DFT results

polar orthorhombic (Pca21) HfO2 with Sc on 9.38% of the cation sites and V on 9.38% of the cation sites, no applied stress, one SQS realization with cell contents Hf26Sc3V3O64 by DFT-r2SCAN (remark: not checked against measurements; uncertain, as one strain is very soft) → VRH bulk modulus 176 GPa, Hill average of the shear modulus, μH 79 GPa